Simulation summary

PET-MAD-S 1.6 (machine-learned potential) gives Y2Pd3AuZn10 (Cm) (remark: doubtful: the cell and its end members may not have kept one structure) an energy of mixing from YAu2Zn5 and YPd2Zn5 in the Immm structure of 1.269 meV/atom.